Rb3LiI4 (space group Pm-3m)
functional: PBEsol
remark: doubtful: the cell and its end members may not have kept one structure
ΔE_mix vs. Fm-3m RbI and Fm-3m LiI: 95.54 meV atom⁻¹